First-principles data

- TlBr (space group Cmcm), neutral Br monovacancy (V_Br), 24-site supercell: MGGAC computed widest gap in the density of states around E_F 1.744 eV, computed energy gap between occupied and unoccupied states 0.136 eV; vs lab value: undoped TlBr (cubic, Pm-3m): band gap = 2.64 eV (4.2 K)
- SrPtO3 (space group R-3), (11-20) slab, thickness t = 11.1 Å: HSE avg. NN distance r_NN 2.054 Å, film thickness (nucleus to nucleus) 10.35 Å, minimum distance between any two atoms 1.868 Å
- In3Al2GaP6 (space group Cm): vdW-DF-C09 (remark: doubtful: it includes the strain energy of another functional's geometry) energy of mixing ΔE_mix (reference states: InGaP2 and InAlP2, both in space group Cm) 0.717 meV atom⁻¹
- ordered Hg0.6Zn0.4Te (space group Cm), Se on the Te site (Se_Te) (site 4 of 5), on 1 of 15 sublattice sites: r²SCAN unit cell dimension a 7.781 Å, b-axis length 4.493 Å, c lattice constant 18.61 Å, mean dopant-site bond length (CN = 4) 2.601 Å, ΔV_atom/V_atom -1.256 %
- La4PbGeI4 (space group C2/m): v2-sregTM computed band-gap energy 0.15 eV
- 1T-HfTe2 (space group P-3m1): HISS (remark: doubtful) computed band-gap energy 0.21 eV
- Ni8ZnSi2 (space group Immm): GGA-PBEsol near-Fermi-level density of states (DOS, window half-width ≈ 0.4 eV) 0.825 states/eV per atom
- LiYW2O8 (space group P2/c): HSE computed widest gap in the density of states around E_F 5.203 eV, computed energy gap between occupied and unoccupied states 5.203 eV
- TaMn2S6 (space group C2/m): PBEsol+DMFT long-time d-shell moment in the paramagnet (maximum over sites) 2.753 μ_B, largest equal-time local magnetic moment of any d shell 3.066 μ_B
- L12 Pt3Sn, Be on the Sn site (Be_Sn), on 1 of 8 sublattice sites: OFR2 (remark: doubtful: it includes the strain energy of another functional's geometry) ΔE_sub 0.49 eV
- YHI2 (space group R3m): DFT-LDA orientationally averaged effective hole mass (harmonic average) 1.358 m₀
- Ge2STe (space group Pmc21), sheet, 4 layers: r²SCAN+rVV10 (remark: doubtful) IP 4.08 eV
- Rb2InBiBr6 (space group R3): GGA-PBEsol orientationally averaged effective hole mass (harmonic average) 0.175 m₀
- Y8RuCu2 (space group C2/m): GGA-PBEsol (remark: without LO-TO splitting) highest-frequency Γ mode without LO–TO splitting 186 cm^-1
- Ti2W (space group I4/mmm), (110) slab, thickness t = 6.8 Å: r²SCAN+SOC near-Fermi-level density of states (DOS, window half-width ≈ 0.2 eV) 1.596 states/eV per atom
- Rb2Mg3GeP4 (space group C222), Si on the P site (Si_P), on 1 of 16 sublattice sites: HSE unit cell dimension a 5.991 Å, b-axis length 14.53 Å, c lattice constant 5.999 Å, mean dopant-site bond length (CN = 4) 2.688 Å, ΔV_atom/V_atom 0.813 %